Computed values

| formula | symmetry | case | theory | result |
|---|---|---|---|---|
| ScSe (scandium monoselenide) | #187 | - | r²SCAN | N(E) within ~0.2 eV of E_F 1.380 states/eV per atom; avg. Fermi velocity v_F 2.290 10⁵ m/s |
| MgTaNi2(110) surface | #123 | 8.7 Å film | r2SCAN+rVV10 | N(E) within ~0.2 eV of E_F 0.542 states/eV per atom |
| La2Pt6Zn | - | (0001) slab, about 12 Å thick (on the ordered crystal's own axes), with Ni for the outermost Pt | mBEEF | N(E) within ~0.2 eV of E_F 0.335 states/eV per atom |
| Nb2CSi(11-20) surface | #194 | 8.0 Å film | r2SCAN+D3(BJ)+SOC | N(E) within ~0.2 eV of E_F 0.447 states/eV per atom |
| In4AlP4Sb | I-4m2 | (100) surface, 6.3 Å film | r²SCAN | N(E) within ~0.2 eV of E_F 0.089 states/eV per atom |
| SrRuGa | #129 | - | optB88-vdW | N(E) within ~0.2 eV of E_F 0.660 states/eV per atom |
| TiTaIn2 | #123 | - | r2SCAN-L | N(E) within ~0.2 eV of E_F 0.579 states/eV per atom; avg. Fermi velocity v_F 3.909 10⁵ m/s |
| La2Pd2Ge | #127 | - | GGA-PBEsol | N(E) within ~0.2 eV of E_F 0.626 states/eV per atom |